DFT results

crystal; symmetry; case; functional; result
(SF6)(F2); C2/c, #15; -; DD-r2SCANH; smallest vertical gap relative to the band gap E_g, both from DD-r2SCANH 0.13 eV
HfNi15Cu14H16; P4, #75; -; HSE06; computed bandgap 0.00 eV
IrSnSb; F-43m, #216; -; the RPA on formation and cohesion (on r2SCAN's orbitals); atomisation energy per atom within the random phase approximation (RPA) 4.70 eV atom⁻¹
CaCu5V2O12; Pn-3; double counting: following, kelvin: 1000; r2SCAN+DMFT at 1000 K; DMFT magnetic-ion character of the band-edge states (lesser of the two edge values, 0 if there is no gap or a broad band defines it) 0.00 %
ScTiNiSi2 (001) surface; C2/m, #12; spin polarization neglected; r²SCAN; electron work function 3.40 eV
AlGe3V8O16; P-4m2, #115; neutral O vacancy (Vac_O), O-rich limit; r²SCAN; formation enthalpy 4.06 eV
YRh3Sn2; P6/mmm, #191; -; r²SCAN; V/N 19.3 Å³ per atom
PdMo13S26; P-3, #147; -; HSE06+D3; V/N 17.0 Å³ per atom